ordered Hf0.75Zr0.25O2 (space group P1); G₀W₀@r2SCAN; computed G₀W₀ gap: 6.22 eV
Cd3O2S (space group Cc); G₀W₀@r2SCAN; computed G₀W₀ gap: 1.12 eV
BaSm2O4 (space group Pnma); G₀W₀@r2SCAN (remark: 4f levels left out); computed G₀W₀ gap: 5.20 eV
ordered Mg0.6Hg0.4Se (space group I-4m2); G₀W₀@r2SCAN; computed G₀W₀ gap: 1.71 eV
Ca2SbH (space group P4/nmm); G0W0 for the filled bands (from r2SCAN, with r2SCAN's spin-orbit coupling); computed G₀W₀ gap: 1.45 eV; upper valence bandwidth (G₀W₀): 2.89 eV; computed difference between the band gap and the upper valence bandwidth, E_g − W_v (G0W0): -1.45 eV
KNb4Sb5O18 (space group Cm); G₀W₀@r2SCAN; computed G₀W₀ gap: 4.18 eV
ordered Mg0.75Zn0.25Se (space group P-43m); G₀W₀@r2SCAN; computed G₀W₀ gap: 4.04 eV
ordered Mg0.2Zn0.8Te (space group I-4); G₀W₀@r2SCAN; computed G₀W₀ gap: 2.85 eV
HfOS (space group P213); G₀W₀@r2SCAN; computed G₀W₀ gap: 4.35 eV
HgCd2Te3 (space group Cc); G₀W₀@r2SCAN; computed G₀W₀ gap: 1.05 eV
beta-zinc molybdate; G₀W₀@r2SCAN; computed G₀W₀ gap: 3.62 eV [lab value: band gap = 3.22 eV (wolframite)]
NaSrSnNbO6 (space group F-43m); G₀W₀@r2SCAN; computed G₀W₀ gap: 5.56 eV
NaLa(CO3)2 (space group Pmc2_1); G₀W₀@r2SCAN; computed G₀W₀ gap: 8.86 eV
Si3As4 (space group I-42m); G₀W₀@r2SCAN; computed G₀W₀ gap: 0.91 eV
K2NdBr5 (space group Pnma); G₀W₀@r2SCAN (remark: 4f levels left out); computed G₀W₀ gap: 6.74 eV
ordered Mg0.75Zn0.25Te (space group I-42m); G₀W₀@r2SCAN; computed G₀W₀ gap: 3.67 eV
HgBeS2 (space group I-42d); G₀W₀@r2SCAN; computed G₀W₀ gap: 2.82 eV
MgBe2Se3 (space group Cmc2_1); G₀W₀@r2SCAN; computed G₀W₀ gap: 5.19 eV
Ba2Ho(BO3)2Cl (space group P2_1/m); G₀W₀@r2SCAN (remark: 4f levels left out); computed G₀W₀ gap: 6.85 eV
tungsten trioxide (space group P4/nmm); G₀W₀@r2SCAN; computed G₀W₀ gap: 1.73 eV [lab value: WO3 (P21/c): band gap = 2.76 eV]
Sr3(BO3)As (space group P6_3/mmc); G₀W₀@r2SCAN; computed G₀W₀ gap: 3.45 eV
BaIn2Te2S2 (space group Cccm); G₀W₀@r2SCAN; computed G₀W₀ gap: 3.00 eV
ordered Ba0.25Sr0.75ZrO3 (space group Pm); G₀W₀@r2SCAN; computed G₀W₀ gap: 5.71 eV
K2CdSnO4 (space group C2); G₀W₀@r2SCAN; computed G₀W₀ gap: 3.89 eV